As measured, GeMg2O4 (spinel, Fd-3m) has an optical gap of 5.1 eV (film, spectroscopic ellipsometry). Within DFT-HSE06, spinel GeMg2O4 is found to have a theoretical band-gap energy of 5.24 eV. Within WC, GePt2SnZr2 in R3m (at the lattice parameters of Ti2Pt2GeSn) is found to have a theoretical band-gap energy of 1.17 eV.